DFT results

Compound & Symmetry & Case & Method & Result \\
\hline
cuprous hexafluoroantimonate & Fm$\bar{3}$m & - & r2SCAN & minimum antimony–fluorine bond distance d$_{min}$ 1.94 Å; minimum copper–fluorine bond distance d$_{min}$ 2.09 Å \\
La(CN$_{2}$)F & P2$_{1}$/m & at a temperature of 300 K & r2SCAN & phonon frequency below which 50% of the heat is carried 55 cm⁻¹; phonon frequency below which 90% of the heat is carried 193 cm⁻¹ \\